Simulation summary

Compound & Method & Remark & Thermochemical threshold energy at 0 K [eV] \\
\hline
the gas-phase dissociative electron attachment e⁻ + SnF3(NH2) → SnF2(NH2)⁻ + F & r2SCAN-D4//ωB97X-D3(BJ) & not checked against measurements & 1.49 \\
electron ionization of gaseous Si(CF3)Cl3 with neutral loss of SiCl3 to leave CF3⁺ and 2 free electrons & CCSD(T)//ωB97X-D3(BJ) & not checked against measurements & 12.71 \\